Simulation summary

GGA-PBEsol predicts that C15 PuAl2 has a highest spin magnetic moment among all atomic sites of 4.883 μB.

MS0 predicts that Na2CdMnCl6 (R3) has a highest spin magnetic moment among all atomic sites of 4.559 μB.

GGA-PBEsol predicts that a (001)-oriented NaErCl4 surface (P2/c) (10.2 Å thick layer) has a highest spin magnetic moment among all atomic sites of 2.835 μB.

r2SCAN+rVV10 gives BaCuCrTe3 (P21/m) a highest spin magnetic moment among all atomic sites of 3.346 μB.

TASK gives Bi substituting for Te in RbK2TeH (P4/mmm) (1 in 8) (remark: doubtful: differences from other cells or methods may come from unequal k-meshes, smearings or other settings) a highest spin magnetic moment among all atomic sites of 0.359 μB.

Measurements on CoSO4 (Pnma) find an ordered moment of 3.8 μB (β, for Co, 4.2 K). GGA-PBEsol predicts that β-CoSO4 (remark: not the ground state) has a highest spin magnetic moment among all atomic sites of 2.537 μB.

HISS gives a (100)-oriented RhAg2F8 surface (C2/m) (9.6 Å thick layer) a highest spin magnetic moment among all atomic sites of 0.727 μB.

HSE gives the (001) surface of CaCoF4 (I41/a) (8.2 Å film) a highest spin magnetic moment among all atomic sites of 2.678 μB.

DFT-LDA gives a (11-20)-oriented RbCrVCl6 surface (P312) (12.4 Å thick layer) a highest spin magnetic moment among all atomic sites of 3.453 μB.

GGA-PBEsol gives a (001)-oriented LaCrS3 surface (Pnma) (19.4 Å thick layer) a highest spin magnetic moment among all atomic sites of 2.761 μB.

GGA-PBEsol gives Han purple (BaCuSi2O6) (I4/mmm) a highest spin magnetic moment among all atomic sites of 0.607 μB.

r2SCAN+rVV10 gives KIrF6 (R-3m) a highest spin magnetic moment among all atomic sites of 1.060 μB.